DFT results

According to PBEsol on r2SCAN+rVV10 geometries, a free-standing (001) film of 6 cation layers cut from monoclinic (P21/c) Hf0.5Zr0.5O2 (Hf and Zr in alternate planes, 2×1 cell, bare, doped with 2 Sc for Hf and 1 O vacancy per 53 Å² cell, dopants in the second cation layer at the face with the lower vacuum level before doping) (remark: the same calculation in r2SCAN+rVV10 missed its lab check) has a segregation energy from the film's middle (negative if favorable) of -0.168 eV per Sc.